With r2SCAN meta-GGA, we obtain for La7Sn in Fm-3m a permittivity at 633 nm (ε1) of -11 and a permittivity at 633 nm (ε2) of 20.